{"formula": "In0.52Si0.27W0.16Ga0.05O1.875 glass", "xc": "r²SCAN with HSE06's shift", "remark": "a learned potential made the glass", "theoretical optical band gap (Tauc) [eV]": 3.877, "refractive index (633 nm)": 1.881}
{"formula": "In0.85W0.15O1.72 glass", "xc": "r²SCAN with HSE06's shift", "remark": "a learned potential made the glass", "theoretical optical band gap (Tauc) [eV]": 3.032, "refractive index (633 nm)": 2.119}
{"formula": "Ta0.64Mg0.36O1.96 glass", "xc": "r²SCAN with HSE06's shift", "remark": "a learned potential made the glass", "theoretical optical band gap (Tauc) [eV]": 4.838, "refractive index (633 nm)": 1.985}
{"formula": "amorphous Ta79La14Al7 oxide", "xc": "r²SCAN with HSE06's shift", "remark": "a learned potential made the glass", "theoretical optical band gap (Tauc) [eV]": 4.789, "refractive index (633 nm)": 2.039}
{"formula": "Al0.36Na0.31Si0.17Zr0.16O1.355 glass", "xc": "r²SCAN with HSE06's shift", "remark": "a learned potential made the glass", "theoretical optical band gap (Tauc) [eV]": 5.871, "refractive index (633 nm)": 1.647}
{"formula": "Si0.57P0.16Ti0.15La0.12O2.02 glass", "xc": "r²SCAN with HSE06's shift", "remark": "a learned potential made the glass", "theoretical optical band gap (Tauc) [eV]": 4.682, "refractive index (633 nm)": 1.649}
{"formula": "SiYOxNy glass (Si:Y = 72:28, O:N = 33:67)", "xc": "r²SCAN with HSE06's shift", "remark": "a learned potential made the glass", "theoretical optical band gap (Tauc) [eV]": 4.320, "refractive index (633 nm)": 2.007}
{"formula": "Ta0.57Zr0.43O2.285 glass", "xc": "r²SCAN with HSE06's shift", "remark": "a learned potential made the glass", "theoretical optical band gap (Tauc) [eV]": 4.732, "refractive index (633 nm)": 2.164}